Calculated properties

monoclinic HfO2 (P21/c), Sc on Hf's site next to a vacancy of O, on the O site with 4 Hf neighbours at a mean 2.20 Å, net spin 0 μB at charge -1 and 1 μB at charge -2 by HSE06 (remark: the pair isn't bound at some charges) → mass-weighted displacement ΔQ between charge states -1 and -2 2.12 amu^½ Å, largest shift in atomic position between the relaxed -1 and -2 charge states 0.09 Å